r²SCAN ΔSCF on r²SCAN+rVV10 geometries gives a surface Pd atom (bonded to 9 Pd, and to Cl of the adsorbate; 0.1 Å above the adsorbate-free surface's top heavy atom) beside reacted SiHCl3 (split into Cl3Si (on Pd) and H (on Pd)) on bare Pd(111) (coverage 0.95 per nm²) (remark: its lab check passed, but had no case like this; other products may be lower) a Pd 3d5/2 binding energy (referenced to the Fermi level, calibrated to one measured line) of 335.01 eV, a ΔBE(Pd 3d5/2) vs. the substrate peak of -0.08 eV, an initial-state Pd 3d5/2 chemical shift referenced to the substrate signal of -0.18 eV and a Pd 3d5/2 core-level shift from the substrate line (final-state part only) of 0.10 eV.